First-principles data

Br4Cs2Zn (space group Pnma) by r2SCAN+rVV10 => electron density of states mass 0.38 m_e, effective density of conduction states at 300 K 5.8e+18 per cm³, distance to the next conduction band 0.54 eV, hole mass 1.4 m_e, hole density of states mass 2.7 m_e, effective density of valence states at 300 K 1.1e+20 per cm³
Rb2TiTeO6 (space group R3) by r2SCAN meta-GGA => electron density of states mass 1.9 m_e, effective density of conduction states at 300 K 6.5e+19 per cm³, distance to the next conduction band 1.49 eV, hole mass 14 m_e, hole density of states mass 15 m_e, effective density of valence states at 300 K 1.5e+21 per cm³
C5H4O3 (space group P21/c) by r2SCAN+rVV10 => electron density of states mass 7.4 m_e, effective density of conduction states at 300 K 5.1e+20 per cm³, distance to the next conduction band 0.00 eV, hole mass 9.1 m_e, hole density of states mass 9.5 m_e, effective density of valence states at 300 K 7.4e+20 per cm³
Cs2O12Pa3Re (space group R-3m) by r2SCAN meta-GGA => electron density of states mass 18 m_e, effective density of conduction states at 300 K 1.9e+21 per cm³, distance to the next conduction band 0.00 eV, hole mass 3.0 m_e, hole density of states mass 2.6 m_e, effective density of valence states at 300 K 1.1e+20 per cm³
CsO8PuS2 (space group P-1) by r2SCAN meta-GGA => electron density of states mass 12 m_e, effective density of conduction states at 300 K 1.1e+21 per cm³, distance to the next conduction band of its spin 0.04 eV, distance to the conduction bottom of the other spin 1.69 eV, hole density of states mass 27 m_e, effective density of valence states at 300 K 3.5e+21 per cm³
NaSr3TaO6 (space group R-3c) by r2SCAN meta-GGA => electron density of states mass 2.6 m_e, effective density of conduction states at 300 K 1e+20 per cm³, distance to the next conduction band 0.25 eV, hole mass 4.1 m_e, hole density of states mass 8.5 m_e, effective density of valence states at 300 K 6.2e+20 per cm³
Cs3DyEr2Se6 (space group C2/m) by r2SCAN+rVV10 => electron density of states mass 1.1 m_e, effective density of conduction states at 300 K 3e+19 per cm³, distance to the next conduction band 0.51 eV, hole mass 0.76 m_e, hole density of states mass 1.5 m_e, effective density of valence states at 300 K 4.5e+19 per cm³
CoMg14MnO16 (space group Pmmm) by r2SCAN+U => electron density of states mass 16 m_e, effective density of conduction states at 300 K 1.6e+21 per cm³, distance to the next conduction band of its spin 0.82 eV, hole mass 2.6 m_e, hole density of states mass 3.8 m_e, effective density of valence states at 300 K 1.9e+20 per cm³
Lu6O17Si4 (space group P2/c) by r2SCAN meta-GGA => electron density of states mass 0.49 m_e, effective density of conduction states at 300 K 8.7e+18 per cm³, distance to the next conduction band 0.94 eV, hole mass 3.6 m_e, hole density of states mass 7.7 m_e, effective density of valence states at 300 K 5.3e+20 per cm³
C12H10Cl2N6S2Zn (space group C2/c) by r2SCAN+rVV10 => electron density of states mass 4.6 m_e, effective density of conduction states at 300 K 2.4e+20 per cm³, distance to the next conduction band 0.00 eV, hole mass 4.0 m_e, hole density of states mass 5.6 m_e, effective density of valence states at 300 K 3.3e+20 per cm³
SrF2 (space group P-62m) by r2SCAN meta-GGA => electron density of states mass 0.60 m_e, effective density of conduction states at 300 K 1.2e+19 per cm³, distance to the next conduction band 1.21 eV, hole mass 5.5 m_e, hole density of states mass 17 m_e, effective density of valence states at 300 K 1.8e+21 per cm³
O4OsRb4 (space group C2/m) by r2SCAN meta-GGA => electron density of states mass 9.1 m_e, effective density of conduction states at 300 K 6.9e+20 per cm³, distance to the next conduction band of its spin 0.56 eV, hole mass 33 m_e, hole density of states mass 14 m_e, effective density of valence states at 300 K 1.4e+21 per cm³
CaO5V2 (space group Cmcm) by r2SCAN+U => electron density of states mass 19 m_e, effective density of conduction states at 300 K 2.1e+21 per cm³, distance to the next conduction band of its spin 0.00 eV, hole mass 7.5 m_e, hole density of states mass 16 m_e, effective density of valence states at 300 K 1.5e+21 per cm³
AgF6Ta (space group R-3) by r2SCAN meta-GGA => electron density of states mass 7.5 m_e, effective density of conduction states at 300 K 5.2e+20 per cm³, distance to the next conduction band 0.11 eV, hole mass 6.9 m_e, hole density of states mass 21 m_e, effective density of valence states at 300 K 2.4e+21 per cm³
GeIn2S (space group I-42d) by r2SCAN+rVV10 => electron density of states mass 0.042 m_e, effective density of conduction states at 300 K 2.2e+17 per cm³, distance to the next conduction band 1.53 eV, hole mass 0.98 m_e, hole density of states mass 3.6 m_e, effective density of valence states at 300 K 1.7e+20 per cm³
Mg2S4Zr (space group P4122) by r2SCAN meta-GGA => electron density of states mass 0.78 m_e, effective density of conduction states at 300 K 1.7e+19 per cm³, distance to the next conduction band 0.40 eV, hole mass 1.5 m_e, hole density of states mass 3.4 m_e, effective density of valence states at 300 K 1.6e+20 per cm³
C27H18Br2 (space group C2) by r2SCAN+rVV10 => electron density of states mass 6.2 m_e, effective density of conduction states at 300 K 3.9e+20 per cm³, distance to the next conduction band 0.42 eV, hole mass 16 m_e, hole density of states mass 11 m_e, effective density of valence states at 300 K 9e+20 per cm³
ClH2I3Np2 (space group P3m1) by r2SCAN+rVV10 => electron density of states mass 1.2 m_e, effective density of conduction states at 300 K 3.2e+19 per cm³, distance to the next conduction band of its spin 0.23 eV, distance to the conduction bottom of the other spin 0.66 eV, hole mass 11 m_e, hole density of states mass 7.7 m_e
hexagonal delafossite AgFeO2 by r2SCAN+U => electron density of states mass 1.3 m_e, effective density of conduction states at 300 K 3.5e+19 per cm³, distance to the next conduction band of its spin 0.01 eV, hole mass 4.1 m_e, hole density of states mass 11 m_e, effective density of valence states at 300 K 9.6e+20 per cm³
AcN4Sr2Ta (space group Pmn21) by r2SCAN meta-GGA => electron density of states mass 0.49 m_e, effective density of conduction states at 300 K 8.5e+18 per cm³, distance to the next conduction band 0.52 eV, hole mass 2.1 m_e, hole density of states mass 3.1 m_e, effective density of valence states at 300 K 1.4e+20 per cm³
Bi2SeCl2 (space group C2/m) by r2SCAN+rVV10 => electron density of states mass 1.0 m_e, effective density of conduction states at 300 K 2.7e+19 per cm³, distance to the next conduction band 0.50 eV, hole mass 0.85 m_e, hole density of states mass 1.0 m_e, effective density of valence states at 300 K 2.6e+19 per cm³
NaYSnCl6 (space group P-31c) by r2SCAN+rVV10 => electron density of states mass 2.6 m_e, effective density of conduction states at 300 K 1e+20 per cm³, distance to the next conduction band 0.16 eV, hole mass 0.77 m_e, hole density of states mass 0.73 m_e, effective density of valence states at 300 K 1.6e+19 per cm³
BaDyFe4O7 (space group P21) by r2SCAN+U => electron density of states mass 13 m_e, effective density of conduction states at 300 K 1.1e+21 per cm³, distance to the next conduction band of its spin 0.00 eV, distance to the conduction bottom of the other spin 0.17 eV, hole mass 32 m_e, hole density of states mass 14 m_e
Cl3N2Rb4 (space group C2/c) by r2SCAN+rVV10 => electron density of states mass 16 m_e, effective density of conduction states at 300 K 1.6e+21 per cm³, distance to the next conduction band of its spin 0.00 eV, distance to the conduction bottom of the other spin 0.13 eV, hole mass 29 m_e, hole density of states mass 9.7 m_e